Cs2HgPo2 (C2/m), +1% uniaxial strain along [001]; DFT-PBEsol; volume: 51 Å³/atom